Q: What does DFT-r2SCAN give for Co2NiPdAl4 (No. 166)?
A: The Co 3d PDOS at E_F (states/eV/Co atom) is 0.27, the Ni 3d PDOS at E_F (states/eV/Ni atom) is 0.15, the Pd 4d PDOS at E_F (states/eV/Pd atom) is 0.097 and the Al 3p PDOS at E_F (states/eV/Al atom) is 0.15.

Q: What does DFT-r2SCAN give for CaFeRuAs2 (No. 119)?
A: The volume per atom is 18.5 Å³ per atom.